Computed values

r²SCAN, with a core hole run on cubic CaOSe [P-43m], element: Se finished: average Se 3d5/2 core-electron binding energy (CEBE) in the core-hole approach = 54.04 eV, range of Se 3d5/2 core-level binding energies across sites = 7.38 eV
r²SCAN, with a core hole run on monoclinic InSiHSe4 [P2], element: Se finished: average Se 3d5/2 core-electron binding energy (CEBE) in the core-hole approach = 53.98 eV, range of Se 3d5/2 core-level binding energies across sites = 2.54 eV